First-principles data

compound; symmetry; system; method; remark; result
isolated neutral Ba–Ir atom pair; -; lowest-energy state found, zero impact parameter, as a function of c.m. collision energy; scalar-relativistic MP2; "not checked against measurements; less sure, as one determinant describes the pair poorly"; "turning-point distance for a collision energy of 1000 eV 0.771 Å; turning-point distance for a collision energy of 3000 eV 0.569 Å"
amorphous Al2O3 surface bearing 7.2 OH groups per nm²; -; "reaction O-H* + MoCl5 → O-MoCl4* + HCl at a full inhibitor layer of butanoic acid (bound by nPrCOOH + OH* → C4H7O2* + H2O; 4.5 per nm²), less one molecule per cell,, 10 Pa gas pressure, 1.11 nm² cell"; transition-state theory on HSE06-D3(BJ)//r2SCAN+rVV10; "not checked against measurements; an unconfirmed saddle; one patch of a glass that a learned potential made; the reference layer relaxed to a lower form; the slab has a lower form; with estimated vibrations"; "kB T² d ln k/dT for the reaction from the adsorbed state at 400 °C 1.91 eV; decadic logarithm of the rate coefficient in s⁻¹ for reaction out of the adsorbed state at 400 °C -1.1; log10 of the probability of reaction per gas-surface collision at 400 °C -7.3"
amorphous InGaZnO4 (a-InGaZnO4); -; O atom (neighbours Zn at 1.97 Å (which has 4 O), Ga at 1.99 Å (5 O), In at 2.13 Å (5 O), Zn at 2.16 Å (5 O)), sample 2, generated by quenching, no defect introduced, smeared by 1 eV, energy axis anchored to the peak position measured for ZnO; r2SCAN with half a core hole; "not checked against measurements; a learned potential made the glass"; "maximum cross-section σ_max of the 1st of 2 O K-edge absorption peaks 0.79 Mb; O K-edge XANES peak height (absolute cross section, 2nd of 2 peaks) 1.22 Mb"
Ruddlesden-Popper Sr5Ti4O13; -; (001) film at +3% biaxial strain, space group Cmc21; r2SCAN+rVV10; not checked against measurements; "mean distance between strontium and its coordinating neighbours 2.717 Å; smallest nearest-neighbor distance around Sr 2.452 Å; effective CN of Sr atoms 9.9; maximum strontium offset with respect to its site in the ideal structure 0.16 Å; mean distance between titanium and its coordinating neighbours 1.943 Å; smallest nearest-neighbor distance around Ti 1.868 Å"
amorphous SiO2 with 4.1 OH per nm²; -; reaction O-H* + butanal → O-(butanal·H)*, 1.45 nm² cell; rev-vdW-DF2//r2SCAN+rVV10; "not checked against measurements; one patch of a glass that a learned potential made; the slab has a lower form"; reaction energy to the adsorbed products, relative to the separated reactants -0.68 eV
second transition state in the aqueous cleavage of the Si-Si bond of Si(SiH3)2(OH)-SiH3 (a cluster model of silicon) by two HF; -; "3 further explicit waters, etchant at 1 mol/L, its parts already together, associative path; at this point: Si-Si breaks"; ωB97M-V/SMD//B3LYP-D4; -; "WBI of the Si–Si bond to the leaving group 0.09; partial charge on the central Si from IAO population analysis 1.07 e; intrinsic atomic orbital (IAO) charge of the departing silicon -0.26 e"
Ga2O3 in its bulk form; C2/m; etch reaction 1/2 Ga2O3(s) + 3 HCl(g) + 2 NH3(g) → GaCl3(NH3)2(g) + 1.5 H2O(g); r2SCAN+rVV10; -; overall reaction energy, normalised to the number of atoms removed -2.15 eV
the midpoint of the slip by 1/3[1-100] on (0001) in a random hcp Ru0.917Pt0.083 alloy; -; without segregation; r2SCAN; not checked against measurements; γ_GSF 886 mJ/m²
non-crystalline In–Ga–Zn oxide with [In]:[Ga]:[Zn] = 5:1:6; -; "O atom (bonded to 2 In and 2 Zn; 2.74 Å from the defect) at an O vacancy (charge +2; the missing O was bonded to 2 In and 2 Zn; nearest metals Zn at 2.3 Å, In at 2.4 Å, Zn at 2.5 Å, In at 2.6 Å and Zn at 3.0 Å)"; r2SCAN; "not checked against measurements; a learned potential made the glass; without the cell's charged background, about 0.2 eV higher per unit of positive charge; with the core hole its sign may differ"; "O 1s binding energy shift in the initial-state approximation, relative to the O mean in the pristine film 0.01 eV; initial-state chemical shift of the O 1s XPS binding energy from the same atom's defect-free value 0.25 eV"
Ga0.75Sc0.25N in the NaCl (B1) structure containing 2.08% gadolinium on the metal sites; -; fully relaxed Ga35Sc12GdN48 supercell, one special quasi-random structure; r2SCAN+rVV10; -; V per cation 20.02 Å3
Σ55 (9-52)[11-2] symmetric tilt grain boundary in bcc Ta; -; -; RPBE; "the same calculation in r2SCAN missed its lab check; may depend on the cell's size"; grain boundary energy 1.251 J/m^2
V_O near the interfaces of a HfO2/SiO2 bilayer on Si(001); -; 2.6 Å into the amorphous SiO2 from interface 3, the second interface of SiO2 with HfO2, at a site bonded to 1 Hf + 1 Si; HISS; "one site in one model; the same calculation in HSE06 missed its lab check"; (+2/0) charge transition level above the Si VBM 0.54 eV
aqueous C5H10NO4⁺; -; "singlet, protonated at amine N and carboxyl O ×2; ligand, in any protonation state: L-glutamate"; B3LYP-D4/C-PCM with no outer waters; -; "O–H distance for the bond involving the most positive hydrogen atom 0.977 Å; ZPE 434.8 kJ/mol"
4H-SiC; -; O incorporated on the C sublattice next to B incorporated on the C sublattice, energetically preferred configuration in each charge state; HSE06; "its two charges lie on unlike sites or axes; not checked against measurements"; "acceptor ionization energy (0/1−) 2.58 eV; pressure coefficient of ε(0/-1) − EV 8 meV/GPa; ∂(E_CBM − ε(0/-1))/∂P -6 meV/GPa"
β-Si3N4(0001) (6.0 NH2/nm², 6.0 NH/nm²); -; "N atom (in C4H15HfN4; bonded to H, N and Hf; accepting an H bond from N) of the adsorbed product of the step N-Hf(NMe2)3* + N2H4 → N-Hf(NMe2)2(NHNH2)* + HNMe2 (earlier: Hf(NMe2)4 binds at N-H and loses NMe2 as HNMe2), coverage = 0.67/nm2"; r2SCAN+rVV10; the product may have lower forms; "N–H bond length 1.02 Å; d_N-N 1.43 Å; N–Hf bond length 2.12 Å; H···A contact length of the accepted hydrogen bond (D = N) 2.14 Å; height relative to the topmost heavy atom of the surface before adsorption 2.2 Å"
Si(100)-(2×1), with one H on each dimer atom; -; (cyclopentadienyl)tris(dimethylamido)hafnium adsorbed, 1.18 nm² cell; r2SCAN+rVV10; -; shortest adsorbate–surface N–H distance (N of the adsorbate, H of the surface) 2.52 Å
Ga and Y co-doped wurtzite AlN (16.7% and 16.7% of cation sites, respectively); -; fully relaxed Al32Ga8Y8N48 supercell, one special quasi-random structure; HSE06; not checked against measurements; "lattice constant a 3.238 Å; lattice constant c 5.108 Å"
reaction of H3PO4 with Ti(OH)2F–OTi(OH)3 (model compound for TiO2) that cleaves the Ti–O linkage in aqueous solution; -; 3 added explicit waters, c(etchant) = 1 mol/L, via initial addition of the new group to the metal; ωB97M-V/C-PCM//B3LYP-D4; "this method missed its lab check; rough, as its top isn't a saddle; the metal has fewer neighbors than in many solids, so may react far more easily than its film; the metal may hold too few waters; ωB97M-V's barriers on metals are below measured ones; forms with a further bridge, which can be much lower, were left out"; "largest free energy barrier at 25 °C measured from the reactants or any preceding on- or off-pathway minimum 61.5 kJ/mol; log10 of the reaction rate per bond in 1/s from the Eyring equation at 25 °C with 1 M etchant 2.0"
gas-phase reaction NO → N + O; -; -; PBE0-D3(BJ); not checked against measurements; "reaction enthalpy at 298 K 632.7 kJ/mol; reaction entropy at 298 K and 1 bar 104 J/(mol K)"
pristine NiAl(110); -; reaction aniline → NHPh* + H* (by N-H scission), surface cell area 0.92 nm²; RPBE//r2SCAN+rVV10; not checked against measurements; reaction energy to the adsorbed products, relative to the separated reactants 0.38 eV
antipolar Pbca phase of ZrO2 with 6.25% Ti substitution on the cation sublattice; -; in-plane lattice fixed to the polar phase's (111) plane at +3% biaxial strain, most stable orientation of this phase, one Zr30Ti2O64 special quasirandom structure; r2SCAN; not checked against measurements; "smallest of the three pseudocubic lattice parameters 5.100 Å; second-longest pseudocubic lattice parameter 5.144 Å; length of the longest pseudocubic cell edge 5.329 Å"
amorphous In-Ga-Zn oxide (In:Ga:Zn = 1:2:1); -; "O atom (of a hydroxyl; neighbours In at 2.12 Å (which has 6 O), In at 2.31 Å (6 O); H at 0.967 Å; 0.97 Å from the defect) at interstitial H (charge +1; as a hydroxyl; nearest metals In at 2.7 Å, Ga at 2.9 Å, In at 2.9 Å, Ga at 3.2 Å and Ga at 3.3 Å)"; LAK on r2SCAN geometries; "such values missed their lab check; a learned potential made the glass; includes a lasting rearrangement of the glass"; "¹⁷O quadrupole coupling C_Q (eQV_zz/h) -6.71 MHz; EFG tensor asymmetry 0.19"
V_N near the Si3N4/Al0.25Ga0.75N interface on the polar faces of Al0.25Ga0.75N; -; 1.8 Å into amorphous Si3N4 from interface 2 (N face, (000-1), of Al0.25Ga0.75N), site bonded to 3 Si; HSE06; "one site in one model; this method missed its lab check"; "optical (vertical) defect level for charge +3 → +2, referenced to the valence band edge of Al0.25Ga0.75N 2.61 eV; lattice relaxation energy following the vertical +3 → +2 transition 1.38 eV; offset ΔQ of the potential energy minima in the configuration coordinate diagram, +3/+2 2.0 amu^½ Å"
bixbyite In2O3; -; Zr incorporated on the In sublattice, indium site of C2 point symmetry, defect with charge +1 e; PBEsol; -; "Zr-O bond length (2 nearest O atoms) 2.07 Å; k_stretch(Zr–O) for the 2 nearest O atoms 6.7 eV/Å²; Zr–O distance (3rd to 4th nearest O atoms) 2.09 Å; spring constant for stretching between zirconium and the 3rd to 4th closest oxygen atoms 6.2 eV/Å²; interatomic distance r between Zr and its 5th–6th closest O atoms 2.19 Å; bond-stretching force constant k between Zr and its 5th through 6th closest O atoms 3.3 eV/Å²"